DFT results

otherwise clean GaAs(001) c(4x4)α, reaction C2H5* → C2H5(g) (desorption of a radical) at a surface Ga atom, a neighbouring As bears nothing, the dimer is the middle one of its block, 1.28 nm² cell by r2SCAN+rVV10 (remark: not checked against measurements) -> ΔE$_{des}$ 1.73 eV
elementary step CH$_4$* → CH$_3$* + H* on the F-precovered (10.2 per nm²) Si-terminated IrSi(011) surface, axes b < a < c, 1.57 nm² cell by r2SCAN+rVV10//rev-vdW-DF2 (remark: the same calculation in rev-vdW-DF2 missed its lab check on clean surfaces' barriers; the layer has a lower arrangement that the search missed; the surface itself rearranges; the layer rearranges into a lower form than its reference; the search may have missed a lower arrangement of the layer; may include a further rebuilding of the surface; a reactant or product has no intact minimum) -> apparent activation energy relative to the gas-phase reactant 0.86 eV, coverage-induced shift of the transition-state energy from its clean-surface value, both relative to the gas phase 0.11 eV
CH3O adsorbed on Mo(321) precovered with 10.8 F per nm², 1.11 nm² cell by rev-vdW-DF2 (remark: this method missed its lab check on clean surfaces) -> formation energy (gas-phase references: CH$_4$, H$_2$O, H$_2$) -0.07 eV, shift in adsorption energy vs. the clean surface (positive if weaker) 0.76 eV
regular Al-O bonding site near the all-amorphous interface of Al$_2$O$_3$ on Si$_3$N$_4$, 1.1 Å into the amorphous Al2O3 from interface 1, total charge 0, reaction: Al-O + H2 → Al-H + H-O by DFT-HSE06 (remark: one path at one site in one model; not checked against measurements) -> energy change from the isolated neutral site and gaseous H$_2$ to the initial state 0.60 eV, energy at the top of the minimum-energy path relative to the unreacted neutral site and isolated H$_2$ 2.06 eV, E$_{FS}$ − E(site⁰) − E(H$_2$, gas) 1.56 eV
subsurface interstitial N under the stepped Ir(211) surface, the most weakly bound atom of an adsorbed layer of 9.6 N atoms/nm² (7 per cell), with the others left on the surface, most stable site 2.15 to 4.3 Å deep by RPBE on rescaled rev-vdW-DF2 geometries (remark: the same calculation in rev-vdW-DF2 missed its lab check on pure metals; reference state: metastable, as a structure with two adatoms bonded lies lower) -> ΔE relative to on-surface N 1.45 eV
pristine copper (111) substrate, surface Cu atom (bonded to 9 Cu, and to N of the adsorbate; 0.4 Å above the adsorbate-free surface's top heavy atom; one of 3 alike) beside intact adsorbed ZrCp(NMe2)3, coverage 0.67 per nm² by PBEsol ΔSCF on r2SCAN+rVV10 geometries (remark: its lab check passed, but had no case like this) -> E$_B$(Cu 2p3/2) (E$_F$ = 0, calibrated to one experimental line) 932.58 eV, Cu 2p3/2 relative binding energy (substrate line set to zero) -0.23 eV
β-Si$_3$N$_4$ (0001) with surface densities of 6.0 nm⁻² for NH$_2$ and 6.0 nm⁻² for NH, Si atom (in C6H18N3Si; bonded to 3 N, and to N of the surface) of the adsorbed product of the step N-H* + SiH(NMe2)3 → N-Si(NMe2)3* + H2, coverage 0.67 per nm² by r2SCAN ΔSCF on r2SCAN+rVV10 geometries (remark: its lab check passed, but had no case like this; the product may have lower forms) -> Si 2p3/2 core-level binding energy (CLBE, from the surface's pre-adsorption vacuum level, aligned to one measured peak) 105.25 eV, Si 2p3/2 relative binding energy (substrate line set to zero) 0.58 eV, ΔBE_initial(Si 2p3/2) vs. substrate peak 0.18 eV, Si 2p3/2 XPS shift due to final-state effects, measured from the substrate's own peak 0.40 eV
amorphous gallium-zinc oxide (1:1 Ga:Zn), O atom (bonded to 2 Ga and 2 Zn; 3.02 Å from the defect) at an O vacancy (charge +2; the missing O was bonded to 4 Zn; nearest metals Zn at 2.3 Å, Zn at 2.5 Å, Zn at 2.7 Å, Zn at 2.7 Å and Ga at 3.3 Å) by DFT-r2SCAN (remark: not checked against measurements; a learned potential made the glass; without the cell's charged background, about 0.2 eV higher per unit of positive charge; with the core hole its sign may differ) -> O 1s XPS binding energy shift (initial-state approximation) referenced to the mean of all O sites in the defect-free film -0.19 eV, O 1s binding energy shift in the initial-state approximation, relative to the same atom without the defect -0.08 eV
reaction HfCp(NH)Cl* → HfCpCl* + NH* on Hf/N-terminated HfN(100) by harmonic transition-state theory on r2SCAN+rVV10//rev-vdW-DF2 (remark: the same calculation in rev-vdW-DF2 missed its lab check on barriers) -> log10 of the forward rate constant in s⁻¹ at 200 °C -9.2, log10 of the forward rate constant in s⁻¹ at 300 °C -5.2, log10 of the forward rate constant in s⁻¹ at 400 °C -2.5, log10 of the reverse rate coefficient in s⁻¹ per surface site at 300 °C, for unit coverages of the reacting species 7.3
monoclinic-phase (P21/c) ZrO$_2$ (001) capacitor with shorted Ta-terminated TaN(111) top and bottom electrodes, 8 cation planes thick, clamped to the polar phase's lattice, twofold axis a along the polar phase's long axis, rock-salt TaN strained to fit the film, abrupt single-domain model by PBEsol on r2SCAN+rVV10 geometries (remark: not checked against measurements; a band edge may be pinned at the Fermi level) -> OOP electric field magnitude in the film 0.0 MV/cm
C in Fd$\bar{3}$m, vacancy–sulfur defect pair (V$_{\mathrm{C}}$–S$_{\mathrm{C}}$), charge -1, spin 1/2, about D3d symmetry, nucleus: C with 4 C at 1.52 to 1.55 Å, 2.67 Å from the atom with the most spin, mean of 12 alike by DFT-HSE06 -> ¹³C hyperfine A-tensor eigenvalue closest to zero -3.51 MHz, intermediate-magnitude principal value of the ¹³C hyperfine tensor -4.26 MHz, largest-magnitude principal component of the carbon-13 HFC tensor -4.83 MHz, core-polarization correction to the ¹³C Fermi-contact hyperfine coupling 0.32 MHz
amorphous LaAlO3, one H2O molecule, at one cell's lowest site, centred 2.28 Å from the nearest atom of the undisturbed glass, closest contact H to O 1.51 Å by rev-vdW-DF2 on r2SCAN+rVV10 geometries (remark: not checked against measurements; a learned potential made the glass; for the intact gas, which may also react with the glass; a structure isn't fully relaxed) -> E$_{sol}$ (vs. free gas, < 0 if bound) -1.00 eV
amorphous indium-gallium oxide (1:1 In:Ga), O atom (bonded to 1 In and 2 Ga; 3.10 Å from the defect) at an O vacancy holding one H (charge +1; as H on metal; the missing O was bonded to 2 In and 1 Ga; nearest metals Ga at 1.7 Å, In at 2.2 Å, In at 2.3 Å, In at 3.6 Å and In at 3.7 Å) by DFT-r2SCAN (remark: not checked against measurements; a learned potential made the glass; without the cell's charged background, about 0.2 eV higher per unit of positive charge; with the core hole its sign may differ) -> O 1s XPS binding energy shift (initial-state approximation) referenced to the mean of all O sites in the defect-free film 0.44 eV, O 1s binding energy shift in the initial-state approximation, relative to the same atom without the defect 0.00 eV
bixbyite Y$_2$O$_3$, silicon–germanium defect pair (Si$_{\mathrm{Y}}$–Ge$_{\mathrm{Y}}$), charge +1, spin 1/2, on the Y site with 6 O at a mean 2.28 Å and the Y site with 6 O at a mean 2.28 Å, about C1 symmetry, nucleus: O with 1 Ge at 1.89 Å and 3 Y at 2.37 to 2.47 Å, 1.89 Å from the atom with the most spin by r2SCAN on HSE06 geometries (remark: this charge is never the stable one) -> ¹⁷O C$_Q$ -4.93 MHz, Voronoi spin population of the atom 0.106 electrons
amorphous mixed oxide of indium, gallium and zinc in the atomic proportions 2:3:1, In atom (bonded to 6 O; 3.87 Å from the defect) (the lower in coupling of 2 such) at an O vacancy with one H 5.5 Å away (charge +1; as H on metal; the missing O was bonded to 1 In and 2 Ga; the metals nearest to the vacant site are Ga at 1.8 Å, Ga at 2.1 Å, In at 2.3 Å, Ga at 2.8 Å and Ga at 3.3 Å) by HSE06 on r2SCAN geometries (remark: such values missed their lab check, which had only other elements; a learned potential made the glass) -> C_Q (e²qQ/h) of ¹¹⁵In -402 MHz
(101) surface of α-cristobalite SiO$_2$ with 4.9 Q³ silanols/nm², band of the Si-O stretch of OH bonded to Hf and Si (mixed with the torsion of OH bonded to Si; 2 modes per cell) at the reacting site before the step Hf-O-H* + SiH(NMe2)3 → Hf-O-SiH(NMe2)2* + HNMe2 (earlier: HfCl4 binds at O-H and loses Cl as HCl, then H2O replaces the grafted group's Cl with OH, releasing HCl (three times)), 1.6 nm² cell by DFT-PBEsol (remark: not checked against measurements; rough, from few k-points) -> per-cell infrared absorption intensity summed over x and y in the surface plane 320 km/mol
MgO, nitrogen–boron defect pair (N$_{\mathrm{O}}$–B$_{\mathrm{Mg}}$), charge +1, spin 1/2, about Cs symmetry, nucleus: O with 5 Mg at 1.99 to 2.06 Å, 2.9 Å from the atom with the most spin, mean of 2 alike by DFT-HSE06 (remark: this charge is never the stable one) -> oxygen-17 hyperfine interaction tensor eigenvalue closest to zero 0.91 MHz, oxygen-17 hyperfine interaction tensor eigenvalue with the middle absolute value 0.96 MHz, largest-magnitude principal value of the ¹⁷O hyperfine tensor -10.1 MHz, core contribution to the ¹⁷O Fermi contact term 2.81 MHz
dmap adsorbed on Ni/Si-terminated NiSi(111) precovered with 13.0 Si per nm², 1.54 nm² cell, dmap: 1-dimethylamino-2-propoxide by RPBE//rev-vdW-DF2 (remark: the same calculation in rev-vdW-DF2 missed its lab check on clean surfaces; the search may have missed a lower arrangement of the layer) -> formation energy referenced to gas-phase CH$_4$, H$_2$O, NH$_3$ and H$_2$ 5.26 eV
Cl-terminated Si(001)-(2×1) with a subsurface P neighbour (one atom, just below the reaction site), reaction SiCl2(g) + Cl* → SiCl3* (insertion in a surface bond) at a surface Si atom, 2.36 nm² cell by HSE06-D3(BJ)//r2SCAN+rVV10 (remark: not checked against measurements; its electronic state is in doubt) -> E$_a$, largest rise from a local minimum to a saddle point 0.17 eV, reverse reaction barrier, largest minimum-to-saddle-point rise 1.31 eV
a-GaF$_3$, reaction Ga* + F* + H(Me2amd)(g) → Ga(Me2amd)* + HF(g) (Me2amd = N,N'-dimethylacetamidinate) at a top Ga atom (originally bonded to 5 F), 1.39 nm² cell by RPBE//r2SCAN+rVV10 (remark: not checked against measurements; one site of one small amorphous model) -> energy change on ligand uptake -0.30 eV
clean InP(110), reaction Te (adatom) + P (top layer) → Te (top layer) + P (adatom) (an adatom's exchange into the top layer), 1.47 nm² cell by r2SCAN+rVV10 (remark: not checked against measurements) -> activation energy E$_a$ 1.04 eV, reverse barrier 0.75 eV
zircon-type ZrSiO$_4$, vacancy–aluminum defect pair (V$_{\mathrm{O}}$–Al$_{\mathrm{Si}}$), in its lowest form at each charge by DFT-HSE06 (remark: not checked against measurements) -> transition level ε(+/0) measured from the VBM 3.94 eV, pressure derivative of the (+1/0) level position above the valence-band maximum -11 meV/GPa, rate of change with pressure of E$_C$ − E$_T$ for the (+1/0) level 38 meV/GPa
Si3Ge (P-4m2) with Tl on 2.08% of the Si sites (7.5×10²⁰ cm⁻³), ordered alloy, periodic array of neutral dopants, site beside 2 Si and 2 Ge, at the undoped r2SCAN lattice, site symmetry mm2, no spin-orbit coupling by DFT-r2SCAN (remark: not checked against measurements; another form is close in energy, and other methods may prefer it; the mass is rough, as the band is strongly mixed) -> doped-to-undoped band velocity ratio at the Fermi surface, corrected for supercell band folding 0.94
B- and P-doped silica glass with B:P:Si = 3:2:14 (simulated as Si$_{28}$B$_6$P$_4$O$_{75}$), reaction P-O + HCl → P-Cl + H-O of one molecule with one P-O bond, at one 1.57 Å bond picked as typical, with the attacked P bonded to 4 O, and the leaving O to 1 P and 1 Si at an angle of 123° to the bond by PBE0-D3(BJ) on r2SCAN+rVV10 geometries (remark: the same calculation in r2SCAN+rVV10 missed its lab check on reaction energies; the glass is a bond-switching model) -> ΔE$_{rxn}$ (vs. free molecule + empty glass, negative = favourable) 0.77 eV
the aqueous oxidation of the Si-C bond of Si(OSiH3)2(OH)-CH3 (a cluster model of a low-k organosilicate) by H2O2 with F⁻, 3 further explicit waters, etchant at 1 mol/L, its parts already together, multistep oxidation by ωB97M-V/C-PCM//B3LYP-D4 (remark: this method missed its lab check) -> free energy of the pre-reaction complex with respect to the isolated reactants at 25 °C 17.9 kJ mol⁻¹, free energy of the adduct intermediate relative to the isolated reactants at 25 °C 65.5 kJ mol⁻¹, product-complex free energy at 25 °C, referenced to the free reactants -322.3 kJ mol⁻¹
Ge(001)-(2×1):Cl surface, apart from the reacting sites, reaction SiH3CH3(g) → SiH3* + CH3* (dissociative adsorption) at the two atoms of one dimer (bare Ge and bare Ge), 2.56 nm² cell by HSE06-D3(BJ)//r2SCAN+rVV10 (remark: r2SCAN+rVV10 missed its lab check on barriers; a higher saddle may lie on the way) -> ΔE‡ (from the adsorbed state) 1.68 eV, transition-state energy relative to the separated reactants 0.64 eV, reverse barrier 2.56 eV
single Bi atom adsorbed at the B step edge (triangular microfacet) of Zn(0001) by r2SCAN+rVV10 (remark: the adatom is metastable, as it's lower once it enters or rearranges the surface) -> nearest-neighbor Zn distance at the step foot 2.73 Å, q$_{Bader}$ at the step foot -0.12 e, absolute value of the Hirshfeld magnetic moment at the step's foot 0.00 μ_B
amorphous In-Ga-Zn oxide (In:Ga:Zn = 1:2:1), O atom (bonded to 1 In, 2 Ga and 1 Zn; 3.40 Å from the defect) at an O vacancy holding one H (charge -1; as H on metal; the missing O was bonded to 1 In and 2 Zn; nearest metals Zn at 1.7 Å, Zn at 1.9 Å, In at 2.3 Å, Ga at 3.3 Å and Ga at 3.7 Å) by LAK on r2SCAN geometries (remark: such values missed their lab check; a learned potential made the glass; metals trap two of the electrons, and in HSE06 such forms are almost never as stable as charge +1) -> ¹⁷O NMR quadrupolar coupling parameter C_Q -2.23 MHz
ZnSe, iron interstitial (Fe$_{\mathrm{i}}$), charge +1, 3 unpaired electrons by DFT-r2SCAN -> radial distance R of the 3 nearest Zn atoms from Fe 2.60 Å, radial force constant k$_r$ between Fe and each of its 3 nearest Zn neighbours 2.3 eV/Å², 4th shortest Fe–Zn interatomic distance 2.65 Å, bond-stretching force constant k between Fe and its 4th closest Zn atom 2.2 eV/Å², radial distance R of the 3 nearest Se atoms from Fe 2.75 Å, radial force constant k$_r$ between Fe and each of its 3 nearest Se neighbours 0.7 eV/Å²
MoSi$_2$ in I4/mmm, freestanding 0.59 nm thick membrane with (101) surface orientation, made, 6 atomic layers, both faces Si-terminated and cut 0.99 Å above the next Mo layer, with 7.4 N atoms/nm² adsorbed in an ordered layer on the top face, 300 K, current along [010] by PBEsol on rescaled r2SCAN geometries (remark: not checked against measurements; partly reconstructed from the ideal cut; functionals differ widely on its moments) -> ballistic conductance per unit width for a Fermi level shift of -0.2 eV 4.98 G₀/nm, ballistic conductance per unit width for a Fermi level shift of -0.1 eV 4.71 G₀/nm, ballistic conductance per unit width for a Fermi level shift of +0.1 eV 4.24 G₀/nm, ballistic conductance per unit width for a Fermi level shift of +0.2 eV 4.86 G₀/nm
amorphous mixed oxide of indium, gallium and zinc in the atomic proportions 5:1:6, Zn atom (bonded to 4 O; 3.03 Å from the defect) at an O vacancy holding one H (charge -1; as H on metal; the missing O was bonded to 2 In and 2 Zn; nearest metals Zn at 1.8 Å, In at 1.9 Å, In at 1.9 Å, Zn at 2.5 Å and Zn at 3.1 Å) by DFT-r2SCAN (remark: not checked against measurements; a learned potential made the glass; the structure isn't a minimum in HSE06; metals trap two of the electrons, and in HSE06 such forms are almost never as stable as charge +1; without the cell's charged background, about 0.2 eV higher per unit of positive charge; with the core hole its sign may differ) -> Zn 1s XPS binding energy shift (initial-state approximation) referenced to the mean of all Zn sites in the defect-free film 0.53 eV, Zn 1s binding energy shift in the initial-state approximation, relative to the same atom without the defect 0.23 eV
hydroxyl-terminated monoclinic HfO$_2$($\bar{1}$11) with 2.3 terminal and 2.3 bridged OH per nm², band of the bend of OH bonded to two Hf (the highest in wavenumber of 4 such; one mode per cell) at the reacting site after the step O-H* + SiCl4 → O-SiCl3* + HCl, 1.3 nm² cell by rev-vdW-DF2 (remark: such values missed their lab check in r2SCAN+rVV10; the product may have lower forms) -> vibrational frequency in the harmonic approximation 1035 cm^-1